First-principles data

crystal  case  theory  remark  initial-state In 3d core-level shift ΔE_B with respect to the perfect crystal for the atom at 4.5 Å from the defect centre [eV]  initial-state In 3d core-level shift ΔE_B with respect to the perfect crystal for the atom at 5.2 Å from the defect centre [eV]
cubic In₂O₃  silicon at the indium position adjacent to silicon at the indium position, q = +2, 6-fold coordinated In site, host In–O bond lengths 2.13–2.23 Å  r2SCAN  such values missed their lab check, which had only other elements  0.37  0.27